r2SCAN+rVV10 predicts that a surface Ni atom (bonded to 2 H and 9 Ni; 0.1 Å above the adsorbate-free surface's top heavy atom) beside the adsorbed product of the step H2 → H* + H* (H2 dissociates at a bond to H) on bare Ni(111) (coverage 1.20 per nm²) (remark: the product may have lower forms) has a shortest bond length Ni-H of 1.67 Å, a longest bond length Ni-H of 1.68 Å, a shortest bond length Ni-Ni of 2.45 Å and a longest bond length Ni-Ni of 2.49 Å.